Simulation summary

* Ti<sub>5</sub>Sr<sub>4</sub>BaO<sub>15</sub> (space group P4/mmm, #123): r²SCAN enthalpy of formation -3.5 eV atom⁻¹
* CdBeGe<sub>2</sub>P<sub>4</sub> (space group I-4, #82): the RPA on the rivals' mixture (on r2SCAN's orbitals) ΔE<sub>RPA</sub> relative to the competing phase mixture 43 meV per atom
* Ca<sub>10</sub>Si<sub>3</sub>O<sub>24</sub>S<sub>3</sub>F<sub>2</sub> (space group P-6, #174): diffusion Monte Carlo on cohesion (with LDA's fixed nodes) E<sub>coh</sub> (DMC) 5.59 eV atom⁻¹
* ordered Mg<sub>0.25</sub>Zn<sub>0.75</sub>Se (space group I-42m, #121): HSE enthalpy of formation -1.0 eV atom⁻¹
* orthorhombic AlLuO<sub>3</sub>, (121) surface plane: r²SCAN γ<sub>surf</sub> 1.7 J m⁻²
* Pb<sub>13</sub>Ir<sub>4</sub>Sr<sub>3</sub> (space group Pm-3n, #223), (210) surface plane: r²SCAN γ<sub>surf</sub> 0.7 J m⁻²
* Co<sub>6</sub>Mn<sub>5</sub>Ge (space group P-3m1, #164), (01-12) surface plane: r²SCAN γ<sub>surf</sub> 2.5 J m⁻²
* Cd<sub>5</sub>Au<sub>2</sub>Ca (space group Immm, #71), (110) surface plane: r²SCAN γ<sub>surf</sub> 0.7 J m⁻²